Crystal	Case	Theory	Remark	Result
HfO₂ (polar orthorhombic, No. 29) doped with Sr and Ta on 3.12% and 6.25% of the cation sites respectively	unstressed, a single quasi-random Hf₂₉Ta₂SrO₆₄ supercell, uniform P reversal in which polar and spacer layers trade places	r2SCAN+rVV10	another path to the same state is lower	volume per cation site (at the transition state) 35.37 Å³; calculated band gap (at the transition state) 4.6 eV
Ca-doped polar orthorhombic Hf₀.₅Zr₀.₅O₂ (Pca2₁) with Ca on 6.25% of cation sites and charge-compensating vacancies on 3.12% of O sites	-2% biaxial strain relative to the polar phase's (111) plane, lowest-energy orientation for this phase, one Hf₁₅Zr₁₅Ca₂O₆₂ SQS cell	r2SCAN+rVV10	-	volume per cation site 33.12 Å³; mean in-plane stress (positive if tensile) -7.6 GPa
sphalerite-type Al₀.₆₇Sc₀.₃₃N with Zn and Si occupying 2.08% and 2.08% of the cation sublattice, respectively	unstressed, disorder represented by a single Al₃₀Sc₁₆SiZnN₄₈ quasirandom cell	r2SCAN+rVV10	-	volume per cation site 23.24 Å³
wurtzite AlN co-doped with Zn (16.7% of cation sites) and Si (16.7% of cation sites)	(0001) film, -1% biaxial strain, one Al₃₂Zn₈Si₈N₄₈ SQS, lowest-barrier unconstrained switching path found, 48 f.u.	r2SCAN+rVV10	-	volume per cation site (at the transition state) 20.83 Å³; c/a ratio (at the transition state) 1.668; calculated band gap (at the transition state) 3.0 eV
polar o-ZrO₂ co-doped with cation-site Y (3.12%) and anion-site H (1.56%)	cell relaxed to zero stress, single Zr₃₁YO₆₃H SQS, all units switched together via the tetragonal structure	r2SCAN+rVV10	-	volume per cation site (at the transition state) 34.08 Å³; calculated band gap (at the transition state) 4.6 eV
Zn-doped polar orthorhombic Hf₀.₅Zr₀.₅O₂ (Pca2₁) with Zn on 3.12% of cation sites and charge-compensating vacancies on 1.56% of O sites	(111) film, -2% biaxial strain, one Zr₁₆Hf₁₅ZnO₆₃ SQS, lowest-barrier unconstrained switching path found, 32 f.u.	r2SCAN+rVV10	-	volume per cation site (at the transition state) 33.15 Å³; calculated band gap (at the transition state) 4.1 eV
wurtzite AlN with Mg on 16.7% of the cation sites and Hf on 16.7% of the cation sites	(0001) film at -1% biaxial strain, one quasi-random Al32Mg8Hf8N48 cell, uniform polarization reversal through the layered hexagonal structure	r2SCAN+rVV10	-	volume per cation site (at the transition state) 20.29 Å³; c/a ratio (at the transition state) 1.425; calculated band gap (at the transition state) 1.2 eV
ZnO, layered hexagonal, buckling suppressed by constraint, Be dopant on 25% of cation sites	epitaxially strained to the (0001) plane of the wurtzite phase at +2% biaxial strain, single Zn₃₆Be₁₂O₄₈ SQS	r2SCAN+rVV10	-	volume per cation site 20.58 Å³; c/a ratio 1.520; mean in-plane stress (positive if tensile) -4.7 GPa
HfO₂ (polar orthorhombic, No. 29) doped with Y and W on 12.5% and 6.25% of the cation sites respectively	unstressed, a single quasi-random Hf₂₆Y₄W₂O₆₄ supercell, uniform P reversal in which polar and spacer layers trade places	r2SCAN+rVV10	another path to the same state is lower	volume per cation site (at the transition state) 35.92 Å³; calculated band gap (at the transition state) 3.1 eV
Hf₀.₅Zr₀.₅O₂ (polar orthorhombic, No. 29) doped with Si and Ce on 3.12% and 3.12% of the cation sites respectively	unstressed, disorder represented by a single Hf₁₅Zr₁₅SiCeO₆₄ quasirandom cell	r2SCAN+rVV10	-	volume per cation site 33.54 Å³; mean polar displacement of the anions from their fluorite sites 0.272 Å
tetragonal (P42/nmc) HfO2 with Al on 3.12% of the cation sites, Y on 3.12% of the cation sites and compensating vacancies on 1.56% of the O sites	stress-free, one quasi-random Hf30AlYO63 cell	r2SCAN+rVV10	the tetragonal cell is distorted, and is tetragonal only on average	volume per cation site 33.27 Å³
wurtzite ZnO co-doped with Li (16.7% of cation sites) and Ga (16.7% of cation sites)	unstressed, disorder represented by a single Zn₃₂Li₈Ga₈O₄₈ quasirandom cell	r2SCAN+rVV10	-	volume per cation site 22.77 Å³; c/a ratio 1.601; mean internal parameter u 0.3808
wurtzite AlN co-doped with Ca (16.7% of cation sites) and Hf (16.7% of cation sites)	(0001) film, +2% biaxial strain, one Al₃₂Ca₈Hf₈N₄₈ SQS, lowest-barrier unconstrained switching path found, 48 f.u.	r2SCAN+rVV10	-	volume per cation site (at the transition state) 24.60 Å³; c/a ratio (at the transition state) 1.492; calculated band gap (at the transition state) 2.5 eV
wurtzite-structure BeO with 8.33% of its cation sites occupied by Zn	σ = 0, Be₄₄Zn₄O₄₈ SQS (one configuration), homogeneous P reversal, wurtzite → h-BN-like → inverted wurtzite	r2SCAN+rVV10	-	volume per cation site (at the transition state) 16.63 Å³; c/a ratio (at the transition state) 1.871; calculated band gap (at the transition state) 5.9 eV
polar orthorhombic (Pca21) Hf₀.₅Zr₀.₅O₂ with Ce on 6.25% of the cation sites	biaxially strained (+3%) (001) film, single Hf₁₅Zr₁₅Ce₂O₆₄ SQS, coherent polarization reversal by exchange of the polar and nonpolar spacer layers	r2SCAN+rVV10	-	volume per cation site (at the transition state) 35.72 Å³; calculated band gap (at the transition state) 2.3 eV
La-doped polar orthorhombic Hf₀.₂₅Zr₀.₇₅O₂ (Pca2₁) with La on 6.25% of cation sites and charge-compensating vacancies on 1.56% of O sites	unstressed, disorder represented by a single Zr₂₃Hf₇La₂O₆₃ quasirandom cell	r2SCAN+rVV10	-	volume per cation site 34.37 Å³; mean polar displacement of the anions from their fluorite sites 0.279 Å
Nd-doped polar orthorhombic ZrO₂ (Pca2₁) with Nd on 6.25% of cation sites and charge-compensating vacancies on 1.56% of O sites	(001) film, 0% epitaxial strain, one Zr₃₀Nd₂O₆₃ SQS supercell	r2SCAN+rVV10	-	volume per cation site 34.47 Å³; mean polar displacement of the anions from their fluorite sites 0.273 Å; mean in-plane stress (positive if tensile) 0.0 GPa
HfO₂ (polar orthorhombic, No. 29) doped with Al and V on 9.38% and 9.38% of the cation sites respectively	unstressed, disorder represented by a single Hf₂₆Al₃V₃O₆₄ quasirandom cell	r2SCAN+rVV10	-	volume per cation site 32.66 Å³; mean polar displacement of the anions from their fluorite sites 0.188 Å
polar orthorhombic (Pca21) Hf0.5Zr0.5O2 with Er on 6.25% of the cation sites and compensating vacancies on 1.56% of the O sites	(001) film at -2% biaxial strain, one quasi-random Hf15Zr15Er2O63 cell, uniform polarization reversal with oxygen crossing the cation planes, through Pbcm	r2SCAN+rVV10	4f levels left out	volume per cation site (at the transition state) 32.65 Å³; calculated band gap (at the transition state) 3.5 eV
zinc blende AlN with P on 2.08% of the anion sites	unstrained Al₄₈PN₄₇ supercell	r2SCAN+rVV10	-	volume per cation site 21.12 Å³
polar orthorhombic (Pca21) ZrO2	clamped to the polar phase's (011) plane at -2% biaxial strain, in its own lowest orientation	r2SCAN+rVV10	-	volume per cation site 33.17 Å³; mean in-plane stress (positive if tensile) -7.7 GPa